When PuSb [Fm-3m] (+2.25% biaxial strain in the (001) plane) is calculated with HSE06, the theoretical energy band gap is 0.00 eV.